When Al₃La₄ in P6/mmm is calculated with PBEsol, the ΔE_f is -0.28 eV per atom.

We ran HSE06, on the structure from r²SCAN+rVV10, of the electrons alone, at long wavelengths on SbS₂ in C2/m and found that its HSE06-calculated refractive-index anisotropy Δn is 0.904 and its HSE06 refractive index is 3.160.